Calculations on Y on Al's site next to Y on Al's site in α-Al2O3 (space group R-3c) (in its lowest form at each charge) with HSE06 (remark: the supercell may bias an open shell's anisotropy; a charge isn't stable at this strain; not checked against measurements) yield a change in formation energy at +2% biaxial strain in the (001) plane (charge -1, Fermi level at the valence band top) of -1867 meV.

With PBEsol ΔSCF on r²SCAN geometries, we obtain for a F–vacancy defect pair (F_Te–Va_Cd) in zinc-blende cadmium telluride (charge -1, atom: Cd with 1 F at 2.21 Å and 3 Te at 2.82 to 2.88 Å, 2.2 Å from the defect) (remark: such values missed their lab check, which had only other elements) a core-level Cd 3d binding-energy shift (relative to the perfect crystal) of -0.18 eV.